DFT results

Compound, Symmetry, Theory, Remark, Polycrystalline transverse sound velocity [km/s], Elastic Debye temperature θ_D [K]
Rh4MgCa3N4, I-42m, PBEsol, -, 3.073, 415.3
Ga4IrRu3, Im-3m, PBEsol, -, 2.908, 407.3
Fe3TiTaSc, I4/mmm, PET-OMat-S (machine-learned potential), -, 3.132, 430.6
HfSiGe2O8, Cmmm, PBEsol, -, 4.424, 685.5
Pt3Se4TeS, Cm, rVV10, -, 1.854, 218.6
B7NP6, R3, PBEsol, -, 7.548, 1122
PbSnCa6NF, F-43m, PBEsol, -, 3.041, 350.6
Zn3HgSeTeS2, Pmm2, PBEsol, -, 2.002, 233.9
Mg4La5Y3, I4/mmm, PET-OMat-S (machine-learned potential), -, 1.970, 205.8
PdNi2O4, Cmmm, HSE06, not the ground state, 3.394, 510.6
InK4I3Br2, C2/m, PET-MAD-S 1.6+D3(BJ) (machine-learned potential), -, 1.447, 141.0
Ga4AuAg5Ca2, Immm, PET-MAD-S 1.6 (machine-learned potential), -, 2.140, 264.8
PtCo3Si8, Pm-3m, PET-OMAD-S (machine-learned potential), -, 3.120, 439.9
Ni10MoV, P-1, MACE-MPA-0 (machine-learned potential), -, 3.194, 472.6
Mn3Si (trimanganese silicide), P6_3/mmc, PBEsol, not the ground state, 2.945, 444.4
Al2GaIn3As6, P-4m2, PBEsol, -, 2.548, 287.8